First-principles data

crystal & symmetry & theory & remark & hole eff. mass (directional harmonic avg.) [m0] \\
\hline
CaCdO2 & Pnma & r2SCAN & doubtful & 1.460 \\
Mg4STe2Se & Pm, no. 6 & r2SCAN & doubtful & 0.484 \\
BaBePH & P3m1, no. 156 & TASK & - & 2.586 \\
KRb3Sr4As4 & I4mm & optPBE-vdW & - & 0.866 \\